DFT results

| formula | space group | case | theory | remark | electron affinity (EA) [eV] |
|---|---|---|---|---|---|
| AgAlSSe (010) | Cc | 8.3 Å slab | PBE0@PBE | - | 3.42 |
| Pb₂Sn₄Se₃Te₃ (110) | P2/m | 11.3 Å slab | DFT-r2SCAN | - | 4.24 |
| lithium magnesium nitride | - | (101) film, film thickness ~12 Å | SCAN | - | 1.77 |
| SnGeSe₂ | Pmc2₁ | sheet, 1 layer thick | optB88-vdW | doubtful | 3.87 |
| lithium aluminate (001) | P4₁2₁2 | 6.3 Å slab | PBE+D3 | - | 2.56 |
| chalcopyrite MgSiAs2 | I-42d | (110) surface, 8.4 Å film | DFT-r2SCAN | - | 4.33 |
| lithium gallium selenide (11-20) | R3m | 10.1 Å slab | DFT-PBE | - | 4.58 |
| scotlandite (lead sulfite) | - | (010) face, 5.3 Å slab | DFT-PBEsol | - | 2.94 |
| gamma-yttrium disilicate (010) | - | 5.4 Å slab | DFT-PBEsol | - | 2.52 |
| aluminum gallium nitride (AlGa₃N₄) | Cm | (010) face, 6.4 Å slab | HSE06@PBE | - | 3.58 |
| Sn₂GeSi (11-20) | R3m | H-terminated 4.3 Å slab | DFT-PBEsol | - | 3.35 |
| AlBN₂ | - | (11-20) film, parent-cubic {110} orientation, thickness of about 9 Å, with replacement of the outermost nitrogen by arsenic | DFT-PBE | - | 3.65 |
| Cd₂PCl (11-20) | R3m | 10.8 Å slab | r2SCAN+D4 | - | 3.95 |
| InGaSSe | R3m | sheet, 2L | optB86b-vdW | doubtful | 4.26 |
| WMoS4 | Cm | sheet, 2 layers | PBE+D3(BJ) | doubtful | 4.13 |
| hexagonal lanthanum oxysulfide (11-20) | - | 6.0 Å slab | PBEsol+D3 | - | 1.46 |
| wurtzite MgSe | P63mc | (11-20) surface, 8.4 Å film | HSE06@PBE | - | 3.18 |
| Pb₂STe (11-20) | R-3m | 4.4 Å slab | DFT (LDA) | - | 3.45 |
| BiSbTe₃ | P2/m | sheet, 2L | HSE06@PBE | - | 4.15 |
| copper gallium oxide (100) | Pna2₁ | 5.3 Å slab | DFT-r2SCAN | - | 4.01 |
| BiScSeTe₂ | - | neutral selenium on the tellurium site (SeTe) (next to 2 Bi and 1 Sc) in a sheet, calculated in a cell of 20 atoms | DFT-PBEsol | doubtful | 4.73 |
| gallium aluminum oxide (GaAlO₃) | Pmn2₁ | (100) face, 10.7 Å slab | DFT-PBE | doubtful: the cells may differ in a second way, such as a distortion that only some of them made, so their differences needn't come from the stated change | 4.33 |
| CuPt-ordered In2AsSb | R3m | (11-20) surface, 4.5 Å film | DFT-r2SCAN | - | 3.58 |
| In2GaSb3 | Imm2 | (100) surface, 6.8 Å film | AM05 | - | 4.19 |